{"compound": "polar orthorhombic (Pca21) ZrO2 with Ga on 6.25% of the cation sites and compensating vacancies on 1.56% of the O sites", "system": "(001) film at +2% biaxial strain, one quasi-random Zr30Ga2O63 cell, uniform polarization reversal with oxygen crossing the cation planes, through Pbcm", "method": "r2SCAN+rVV10", "remark": "not checked against measurements", "polarization switching barrier [meV per formula unit]": 149.1, "energy of the switched state referenced to the as-built state, dopants staying on the same sites [meV per formula unit]": 8.5, "half the switched polarization along c [μC/cm2]": 74.8}
{"compound": "monoclinic HfO2", "space_group": "P21/c", "system": "Sc on Hf's site next to interstitial Cu, charge -1, spin 1/2, about C1 symmetry, nucleus: Cu with 3 O at 1.94 to 2.27 Å, 1 Sc at 2.58 Å and 3 Hf at 2.58 to 2.75 Å, part of the defect and with the most spin", "method": "HSE06", "remark": "transition-metal guests' couplings missed their lab check; this charge is never the stable one", "⁶³Cu A-tensor eigenvalue with the smallest absolute value [MHz]": 1871, "intermediate-magnitude principal value of the ⁶³Cu hyperfine tensor [MHz]": 1917, "⁶³Cu hyperfine A-tensor eigenvalue with the largest absolute value [MHz]": 2030, "core-polarization contribution to the isotropic hyperfine coupling constant of ⁶³Cu [MHz]": 7.92}
{"compound": "aqueous conversion of [Ca(SO4)(OH)(H2O)5]⁻ (distorted pentagonal bipyramidal, singlet, ligand bound by 1 sulfuryl O) to [Ca(SO4)(OH)(H2O)6]⁻ (dodecahedral, singlet, ligand bound by 1 sulfuryl O)", "system": "balanced by liquid water; ligand, in any protonation state: sulfate", "method": "ωB97M-V/SMD//B3LYP-D4 with no outer waters", "remark": "not checked against measurements", "Gibbs energy change under standard-state conditions at 25 °C [kJ/mol]": 7.0}
{"compound": "amorphous In-Zn mixed oxide with a molar In-to-Zn ratio of 1:2", "system": "Zn atom (neighbours O at 1.95, 1.98, 2.03, 2.10 and 2.46 Å; nearest metal Zn at 2.70 Å), defect-free, quenched sample 3", "method": "HSE06 ΔSCF on r2SCAN geometries", "remark": "not checked against measurements; a learned potential made the glass", "XPS chemical shift ΔE_b of the Zn 2p level relative to its mean in the defect-free film [eV]": 0.02}